1. N substituting for O near the a-HfO2/a-InGaZn4O7 interface, distance to interface 2 = 0.8 Å, in a-InGaZn4O7, nearest neighbors 1 × Hf, 1 × In, 2 × Zn: HSE06 (remark: one site in one model; includes a wider rearrangement of the stack; not converged with the cell's size; this method missed its lab check) ε(+5/+4) − E_VBM, a-InGaZn4O7 1.25 eV, energy from the +5/+4 transition level up to the amorphous InGaZn4O7 CBM 1.23 eV, ε(+5/+4) − E_VBM, a-HfO2 1.27 eV, energy from the +5/+4 transition level up to the amorphous HfO2 CBM 4.29 eV